We ran PET-MAD-S 1.6 (machine-learned potential) on PbK₂SiTe₄ (C2/m, monoclinic) and found that its ΔEf is -0.5 eV/atom. When In3Sn (Cmmm) is calculated with PET-OMat-S (machine-learned potential) (remark: doubtful: it relaxed to a cell whose proportions differ from the given one's by over 8%), the ΔEf is 0.0 eV/atom. We ran MACE-MPA-0 (machine-learned potential) on MgCdZn2O4 (I4/mmm) and found that its ΔEf is -1.7 eV/atom. We ran PBEsol on matlockite-type BaFI and found that its ΔEf is -3.0 eV/atom. When MnW₃ (R3̄m, rhombohedral) is calculated with MACE-MPA-0 (machine-learned potential), the ΔEf is 0.1 eV/atom. We ran rVV10 on an ultrathin sheet of SnTiSe₄ (Pmn2₁, orthorhombic) (1L) and found that its ΔEf is -0.5 eV/atom. We ran r2SCAN on CdPb₄Te₅ (I4/m, tetragonal) and found that its ΔEf is -0.5 eV/atom. We ran PBEsol on Sn₄RbP₃O₁₂ (F4̄3c, cubic) and found that its ΔEf is -1.9 eV/atom. We ran rSCAN on ScVSi2 (Pmn21) (remark: doubtful: it includes the strain energy of another functional's geometry) and found that its ΔEf is -0.6 eV/atom. We ran LDA on In2GaAsP2 (Cc) (remark: doubtful: it includes the strain energy of another functional's geometry) and found that its ΔEf is -0.3 eV/atom. We ran PBE on Al₄ZnPd (I422, tetragonal) and found that its ΔEf is -0.3 eV/atom. We ran r2SCAN+rVV10 on YGe₂SbTe₅ (P3m1, trigonal) (remark: doubtful: it includes the strain energy of another functional's geometry) and found that its ΔEf is -0.5 eV/atom. We ran PBE on Fe12SnPbBi2 (P-6m2) (remark: doubtful: it includes the strain energy of another functional's geometry) and found that its ΔEf is 0.2 eV/atom. When Sn₃Si (Fmm2, orthorhombic) is calculated with MACE-MPA-0 (machine-learned potential), the ΔEf is 0.2 eV/atom. We ran PBEsol on Ga₂AlSc₃N₆ (C2/m, monoclinic) and found that its ΔEf is -1.2 eV/atom. We ran r2SCAN on defect stannite Ga₂ZnS₄ and found that its ΔEf is -0.9 eV/atom. We ran optB88-vdW on ZrHf₂C₃ (P3̄m1, trigonal) (remark: doubtful: it includes the strain energy of another functional's geometry) and found that its ΔEf is -1.1 eV/atom. When a sheet of SnPb3S2Se2 is calculated with rSCAN (remark: doubtful: it includes the strain energy of another functional's geometry), the ΔEf is -0.5 eV/atom. When TaAs₂ (C2/m, monoclinic) is calculated with r2SCAN (remark: doubtful: it includes the strain energy of another functional's geometry), the ΔEf is -0.5 eV/atom. We ran PBE on GeSiO4 (C2221) (remark: doubtful: it includes the strain energy of another functional's geometry) and found that its ΔEf is -2.1 eV/atom. We ran LDA on CrB₄ (Immm, orthorhombic) (remark: doubtful: it includes the strain energy of another functional's geometry) and found that its ΔEf is -0.4 eV/atom. We ran PBEsol+D3(BJ) on Mg2Zn3O5 (R3m) (remark: doubtful: it includes the strain energy of another functional's geometry) and found that its ΔEf is -2.0 eV/atom. When Mg₂SiGeO₆ (R3, rhombohedral) is calculated with revPBE+D3(BJ) (remark: doubtful: the cell isn't fully relaxed), the ΔEf is -2.4 eV/atom. When Li₃Si₂ (P4/mbm, tetragonal) is calculated with PBE (remark: doubtful: it includes the strain energy of another functional's geometry), the ΔEf is -0.2 eV/atom.